{"formula": "Au3KNa2P2", "sg": "R-3m", "case": "germanium-for-phosphorus substitution (GeP), 1 in 16", "xc": "PET-OMat-S (machine-learned potential)", "substitutional energy [eV]": 0.99}
{"formula": "MgRuIrGe", "sg": "F-43m", "case": "Sn substituting for Mg, 1 in 8", "xc": "r2SCAN", "remark": "doubtful", "substitutional energy [eV]": 0.74}